According to vdW-DF3-opt1, Ba2SrNa [P4mm, No. 99] has an average volume per atom of 51 A^3/atom. According to DFT (PBEsol), Sr2SeF2 [I4/mmm, No. 139] (remark: doubtful: two programs disagree under PBEsol) has a formation energy of -3.2 eV per atom.